Computed values

- DyY3Ni2Ge6 (P6/mmm, No. 191): MACE-MPA-0 (machine-learned potential) c44 52.51 GPa, frequency of the highest optical mode at Γ in the computed cell 278.6 1/cm, Poisson's ratio from the Hill-averaged bulk and shear moduli 0.269, vL (polycrystal) 4.836 km s⁻¹, polycrystalline transverse sound velocity 2.720 km s⁻¹, elastic-constant Debye temperature TD 332.7 K
- Mg3IrCu (Cmcm, No. 63): DFT-PBEsol mean atomic volume 16.1 Å3/atom
- Ba5Au2Bi (Fmmm, No. 69), substitutional La impurity at the Ba site (14-fold site), 1 out of 20: DFT-PBEsol (remark: doubtful: the moment doesn't fit the electron count, so bands are partly filled on this k-mesh) net spin magnetisation per cell 0.692 μB, largest on-site spin moment 0.020 μB
- Au2In3Sn (P-4m2, No. 115), neutral In antisite on the Au site, 24-atom supercell: DFT-r2SCAN average nearest-neighbor outward relaxation at the defect site 0.111 Å, maximum displacement of a host atom from its unrelaxed position 0.136 Å
- (1 1 0) MgScGa surface (F-43m, No. 216), 9.0-Å-thick slab: N12-SX electron affinity χ 3.57 eV
- Rh3GeBi2 (Cmc21), (100) surface, 17.4 Å film: HISS theoretical band-gap energy 0.00 eV
- (0 0 1) La3GeS2 surface (Immm, No. 71), 12.5-Å-thick slab: PET-OMat-S (machine-learned potential) surface energy per unit area 0.72 J m-2
- ZrTaAlC (P63mc), (10-10) surface, 13.7 Å film: HSE12s (remark: doubtful: it includes the strain energy of another functional's geometry) surface energy per unit area 2.92 J m-2
- Hf3Zr2SSe9 (Cm, No. 8), freestanding sheet, thickness of 2 layers: HSE06+D3 average nearest-neighbor distance ⟨dNN⟩ 2.639 Å, vertical distance between the top and bottom atoms 9.489 Å, mean interlayer distance 6.309 Å
- Cr2PdTe6 (P-31m, No. 162): rVV10 bulk modulus B 41 GPa
- Cs2BaCd2S4 (C2/m, No. 12): DFT-r2SCAN mean atomic volume 32.5 Å3/atom
- CaMgAg5 (I-4m2, No. 119): r²SCAN-L electronic DOS in a window of about ±0.4 eV centered on the Fermi energy 0.361 states/eV per atom
- Ba3CaTe4 (Cmmm), neutral Ca interstitial, 32-atom cell, from the pure elements: r²SCAN+D3(BJ)-ATM (remark: doubtful: it includes the strain energy of another functional's geometry) energy of formation 1.91 eV
- Cd2SiGeP4 (I-4, No. 82): SevenNet-0 (machine-learned potential) mean atomic volume 22.5 Å3/atom
- (1 0 0) Ag4Al3 surface (Immm, No. 71), 4.6-Å-thick slab: EAM (force field) surface energy per unit area 1.17 J m-2
- FrMnSb (P4/nmm), neutral Sb vacancy, 24-atom cell, from the pure elements: DFT-HSE06 (remark: doubtful: it includes the strain energy of another functional's geometry) energy of formation 3.47 eV
- (11-20) Hf4SbAsP2 surface (P-6m2, No. 187), 9.3-Å-thick slab: DFT-PBEsol E_vac − EF 4.04 eV
- Nb3V3IrAu (R3, No. 146): DFT-r2SCAN electronic DOS in a window of about ±0.4 eV centered on the Fermi energy 1.004 states/eV per atom, isotropic shear modulus μ (Hill approximation) 92.65 GPa, isotropic Young's modulus in the Voigt–Reuss–Hill (VRH) scheme 243.4 GPa, energy of mixing ΔE_mix (reference states: V6IrAu and Nb6IrAu, both in space group Pm-3) 42.41 meV/atom, Poisson's ratio from the Hill-averaged bulk and shear moduli 0.314, vL (polycrystal) 5.596 km s⁻¹
- Sc3Ga3Al2N8 (P-4, No. 81), neutral N vacancy (next to 1 Al, 2 Ga and 1 Sc), 32-atom supercell: DFT-r2SCAN (remark: doubtful) net spin magnetisation per cell 1 μB
- SiSTe (P21/c): MN12-SX strong optical absorption onset E_onset at 10 μm⁻¹ 3.166 eV, reflectivity at 589 nm 20.13 %, optical constant n at 589 nm 2.628, k at 589 nm 0.000, optical constant n at 193 nm 2.395, k at 193 nm 1.728
- (0 1 0) ScNb2B4 surface (Immm, No. 71), 5.0-Å-thick slab: DFT-HSE06 E_vac − EF 4.29 eV
- La4Ti3O12 (R-3), Bi substituting for Ti (site 2 of 2), 1 in 6: DFT-r2SCAN a-axis lattice constant 5.653 Å, cell parameter along the c axis 26.25 Å, ⟨d⟩ from the doped site to its 6 NNs 2.205 Å, relative change in volume per atom 3.427 %
- Zr4TiNbN6 (P3m1), C substituting for N (site 2 of 6), 1 in 24: DFT-r2SCAN (remark: doubtful: the cells may differ in a second way, such as a distortion that only some of them made, so their differences needn't come from the stated change) substitution energy 1.41 eV
- Ca2MnNi3As4 (C222), Bi substituting for As (site 1 of 3), 1 in 12: optPBE-vdW electronic DOS in a window of about ±0.4 eV centered on the Fermi energy 0.525 states/eV per atom, spin polarization near the Fermi level 2.63 %, net spin magnetisation per cell 10.15 μB, largest on-site spin moment 3.174 μB
- Hf2Co3Ge, (10-10) film, about 9 Å thick (on the ordered crystal's own axes), with Cu for the outermost Co: DFT-HSE06 theoretical band-gap energy 0.00 eV
- WCr (Pm-3m), (110) surface, 6.4 Å film: DFT-r2SCAN surface energy per unit area 3.61 J m-2
- Rb2MgCdF6 (P4/mmm, No. 123), substitutional O impurity at the F site (next to 2 Cd), 1 out of 18: r²SCAN+D3(BJ)-ATM substitution energy 3.88 eV
- chalcopyrite CuGaTe2 (I-42d, No. 122), substitutional Fe impurity at the Cu site, 1 out of 8: DFT-r2SCAN net spin magnetisation per cell 3 μB, largest on-site spin moment 2.847 μB
- (1 0 0) ordered CdS0.8Se0.2 surface (I-4, No. 82), 9.3-Å-thick slab: DFT-r2SCAN surface energy per unit area 0.80 J m-2
- TaW7 (P-4m2), Ti substituting for Ta, 1 in 4: DFT-PBEsol substitution energy -0.10 eV
- Hf2TaSnS8 (P3m1, No. 156), substitutional Sb impurity at the Hf site (site 2 of 2), 1 out of 8: PET-OMAD-S (machine-learned potential) (remark: doubtful: it includes the strain energy of another functional's geometry) substitution energy 4.57 eV
- (1 1 0) CsRbTe3 surface (Cmc2_1, No. 36), 20.5-Å-thick slab: PET-OMat-S (machine-learned potential) surface energy per unit area 0.10 J m-2